Within r2SCAN+rVV10, a surface Zr atom (bonded to 6 O, and to F of the adsorbate; 1.1 Å below the adsorbate-free surface's top heavy atom; one of 3 alike) beside intact adsorbed WF6 on bare monoclinic-phase ZrO₂ (1̄11) substrate (θ = 0.75 nm⁻²) (remark: at best metastable, as a reacted form is lower) is found to have a Zr-O bond length (min) of 2.04 Å, a distance from Zr to its farthest bonded O neighbor of 2.30 Å and a Zr(surface)-F(adsorbate) bond distance of 2.30 Å.